Calculated properties

Q: What does GGA-PBEsol give for CoIrPt4Al8 [C2/m]?
A: The energy of formation is -0.93 eV per atom.

Q: What does r²SCAN+D3(BJ) give for Au4As4SeS3 [P1]?
A: The energy of formation is -0.13 eV per atom.

Q: What does GGA-PBEsol give for Sc3GeS2 [Immm]?
A: The energy of formation is -1.66 eV per atom.

Task: estimate the MACE-MPA-0 (machine-learned potential) result for the Pt-Pd-Sn compound Pt2Pd8Sn [C2/m].
Answer: energy of formation -0.21 eV per atom